Crystal  Symmetry  Case  Functional  Remark  Result
PdFe$_{2}$  C2/m, #12  -  PBEsol  not the ground state  DOS near E$_{F}$ (about ±0.4 eV) 1.152 states/eV per atom; maximum spin magnetic moment on a single atom 2.208 Bohr magnetons
Ga$_{3}$V$_{3}$N$_{8}$  Pm, #6  -1.5% axial strain in the [001] direction  PBEsol  -  atomic volume 12.4 Å^3/atom
MoSeTe  -  ultrathin sheet  PBE  -  electron work function 4.53 eV
CuZn$_{2}$O$_{3}$  P3m1, #156  -  r²SCAN  -  DOS near E$_{F}$ (about ±0.2 eV) 0.514 states/eV per atom